DFT results

BaAuAl6 (space group No. 123) by DFT (PBEsol) => volume 20.8 Å^3/atom
HfTiCN (space group No. 160), at 7.5 gigapascals by DFT-LDA => volume 10.3 Å^3/atom